{"formula": "AlVN2", "sg": "P63/mmc", "xc": "r2SCAN", "magnetic moment [μ_B/atom]": 0.00}
{"formula": "YNi2Au3", "sg": "Cm", "xc": "r2SCAN", "magnetic moment [μ_B/atom]": 0.00}
{"formula": "Ba3Mn4Hg2As4", "sg": "I4/mmm", "xc": "r2SCAN", "magnetic moment [μ_B/atom]": 0.00}
{"formula": "Ti3Fe3Ir3Ga2Ge", "sg": "Imm2", "xc": "r2SCAN", "remark": "the magnetic order is undecided", "magnetic moment [μ_B/atom]": 0.04}
{"formula": "CsK3CdAsP", "sg": "R3m", "xc": "r2SCAN", "magnetic moment [μ_B/atom]": 0.00}
{"formula": "NbCuAu3As3", "sg": "Cm", "xc": "r²SCAN+rVV10", "magnetic moment [μ_B/atom]": 0.00}
{"formula": "BaHf5Sn3", "sg": "P-6m2", "xc": "r2SCAN", "remark": "the magnetic order is undecided", "magnetic moment [μ_B/atom]": 0.22}
{"formula": "Ga3AlAs4", "sg": "I-42m", "xc": "r2SCAN", "magnetic moment [μ_B/atom]": 0.00}
{"formula": "InSiS", "sg": "P-3m1", "xc": "r²SCAN+rVV10", "magnetic moment [μ_B/atom]": 0.00}
{"formula": "Hf2Ni3Cu4Cd2Zn", "sg": "P6_3mc", "xc": "r2SCAN", "remark": "the magnetic order is undecided", "magnetic moment [μ_B/atom]": 0.02}
{"formula": "Cs6LiTl5Sn7", "sg": "P1", "xc": "r2SCAN", "magnetic moment [μ_B/atom]": 0.00}
{"formula": "Si3As2Se3", "sg": "R-3m", "xc": "r²SCAN+rVV10", "magnetic moment [μ_B/atom]": 0.00}
{"formula": "BaCo4N2", "sg": "I41/amd", "xc": "r2SCAN", "remark": "the magnetic order is undecided", "magnetic moment [μ_B/atom]": 1.06}
{"formula": "AgCu2AsO4", "sg": "Cc", "xc": "r²SCAN+rVV10", "magnetic moment [μ_B/atom]": 0.00}
{"formula": "Fe9BeAl17", "sg": "I4mm", "xc": "r2SCAN", "magnetic moment [μ_B/atom]": 0.00}
{"formula": "Mg4In2O6(O2)", "sg": "P-1", "xc": "r2SCAN", "magnetic moment [μ_B/atom]": 0.00}
{"formula": "InVO4", "sg": "P2_1", "xc": "r2SCAN", "magnetic moment [μ_B/atom]": 0.00}
{"formula": "NaAgFe2S4", "sg": "Pc", "xc": "r2SCAN", "magnetic moment [μ_B/atom]": 1.25}
{"formula": "MnNiGe", "sg": "F-43m", "xc": "r2SCAN", "magnetic moment [μ_B/atom]": 1.13}
{"formula": "Cu5FeSc6O13", "sg": "P-6m2", "xc": "r²SCAN+U", "magnetic moment [μ_B/atom]": 0.00}
{"formula": "ordered Sn0.875Ge0.125O2", "sg": "Immm", "xc": "r2SCAN", "magnetic moment [μ_B/atom]": 0.00}
{"formula": "Mg3B2N4", "sg": "Ibam", "xc": "r2SCAN", "magnetic moment [μ_B/atom]": 0.00}
{"formula": "CaZr5C3", "sg": "P3m1", "xc": "r2SCAN", "remark": "the magnetic order is undecided", "magnetic moment [μ_B/atom]": 0.03}
{"formula": "Ba3WInP4", "sg": "I4/mcm", "xc": "r2SCAN", "magnetic moment [μ_B/atom]": 0.09}
{"formula": "ZnScGaZrN4", "sg": "P3m1", "xc": "r2SCAN", "magnetic moment [μ_B/atom]": 0.00}
{"formula": "PdTiO2", "sg": "Pmma", "xc": "r²SCAN+U", "remark": "the magnetic order is undecided", "magnetic moment [μ_B/atom]": 0.07}
{"formula": "Cs2LiCl3", "sg": "Pnma", "xc": "r²SCAN0", "magnetic moment [μ_B/atom]": 0.00}
{"formula": "Ag4CoS3", "sg": "P2_1/c", "xc": "r²SCAN+rVV10", "magnetic moment [μ_B/atom]": 0.00}
{"formula": "TiRuTeO7", "sg": "P6_3mc", "xc": "r²SCAN+rVV10", "magnetic moment [μ_B/atom]": 0.00}
{"formula": "Ir4B", "sg": "P6_3/mmc", "xc": "r2SCAN", "magnetic moment [μ_B/atom]": 0.00}
{"formula": "CaNi5N4", "sg": "P-1", "xc": "r2SCAN", "magnetic moment [μ_B/atom]": 0.00}
{"formula": "CSb3", "sg": "C2/m", "xc": "r²SCAN+rVV10", "magnetic moment [μ_B/atom]": 0.00}